First-principles data

Compound & Symmetry & Method & Magnetization M [μB/atom] \\
\hline
HfTiMoC₃ & P3̄m1 & r²SCAN & 0.0 \\
CsYZnS3 & Cmcm & GGA-PBEsol & 0.0 \\
Tl₂Pb₂Cu₂GeSiO₈ & P2₁ & r2SCAN+U & 0.0 \\
FeAl₂(PO₄)₃ & R3c & r2SCAN+U & 0.0 \\
YSbCl₆ & R3̄ & r2SCAN+rVV10 & 0.0 \\
SrOs₂RhIrB₄ & P2 & r²SCAN & 0.0 \\
MgSnTe₂ & P4/mmm & r2SCAN+rVV10 & 0.0 \\
Cu3As & Pmmn & r²SCAN & 0.0 \\